Computed values

* FeSi (Pm-3m), (110) surface, 9.7 Å film: WC (remark: doubtful: it includes the strain energy of another functional's geometry) surface formation energy 2.01 J/m²
* Nb2NiGe2 (C2/m): r2SCAN+rVV10 V/N 15.0 Å3/atom
* Sc3Zn4Si2 (P31m), In substituting for Si, 1 in 6: rev-vdW-DF2 (remark: doubtful: it includes the strain energy of another functional's geometry) ΔE_sub 1.06 eV
* Pd3Ni (P4/mmm), neutral N interstitial, 32-atom cell: r²SCAN density of states N(E) averaged over approximately E_F ± 0.4 eV 1.034 states/eV per atom, spin polarization near the Fermi level -36.42 %, total magnetic moment per cell 11.66 Bohr magnetons, largest local magnetic moment (spin contribution) 1.123 Bohr magnetons
* N2 Si1 (Pa-3), ruthenium at the silicon position, 6.25% Ru-doped: r²SCAN (remark: doubtful) largest local magnetic moment (spin contribution) 1.205 Bohr magnetons
* ordered Ba2CaSn0.5Ge0.5Te4 (C2/m): GGA-PBEsol calculated band gap E_g 1.30 eV
* Ge1 Ta1 Ti1 (I4/mmm), (001) surface plane, 7.1 Å slab: r2SCAN+SOC E_vac − E_F 3.67 eV
* ordered Cd0.8Zn0.2Se0.4S0.4Te0.2 (C2): SevenNet-0 (machine-learned potential) V/N 28.1 Å3/atom
* Bi4Ta2O11 (P-1), Si substituting for Bi (site 3 of 4), 1 in 8: r²SCAN calculated widest band gap in the vicinity of the Fermi level 2.309 eV, calculated HOMO-LUMO gap 0.000 eV
* Mo2 O8 W1, neutral molybdenum-site vacancy in a sheet, simulation box of 33 atoms: r²SCAN (remark: doubtful: a missing or small moment may come from starting with too little spin, or none) density of states N(E) averaged over approximately E_F ± 0.4 eV 0.447 states/eV per atom
* Bi4 S2 Se1 (C2/m): N12 density of states N(E) averaged over approximately E_F ± 0.4 eV 0.225 states/eV per atom
* Au1 Co2 Se4 (I4_1/amd): r2SCAN+rVV10 density of states N(E) averaged over approximately E_F ± 0.4 eV 0.402 states/eV per atom